Simulation summary

We ran HSE on a Zr atom (bonded to 6 O at 2.03 to 2.49 Å and 1 N at 2.06 Å; bonded to the added N; 1.4 Å into the orthorhombic Hf0.5Zr0.5O2 from the interface) at an O vacancy with added N (charge -1; 0.3 Å into the orthorhombic Hf0.5Zr0.5O2 from the interface) in a stack of orthorhombic-phase (100) Hf₀.₅Zr₀.₅O₂ on top of a-SiO₂ (remark: one small model of the interface; the alloy is an ordered stand-in) and found that its ground-state Zr partial charge from intrinsic atomic orbitals is 1.56 e.

When a Zr atom (bonded to 5 O at 1.94 to 2.24 Å and 1 Si at 2.88 Å; 2.0 Å from the defect's centre; 1.3 Å into the amorphous ZrO2 from the interface) at an O vacancy (charge 0; 0.3 Å into the amorphous ZrO2 from the interface) in a stack of a-ZrO₂/a-SiO₂ stack is calculated with HSE (remark: one small model of the interface), the ground-state Zr partial charge from intrinsic atomic orbitals is 1.47 e.

When a Zr atom (bonded to 6 O at 2.00 to 2.40 Å and 1 Al at 3.20 Å; 2.0 Å from the defect's centre; 0.4 Å into the amorphous ZrO2 from the interface) at an O vacancy (charge +1; spin moment 1 μB; 0.5 Å into the amorphous Al2O3 from the interface) in a stack of a-ZrO₂/a-Al₂O₃ stack is calculated with HSE (remark: one small model of the interface), the ground-state Zr partial charge from intrinsic atomic orbitals is 1.52 e.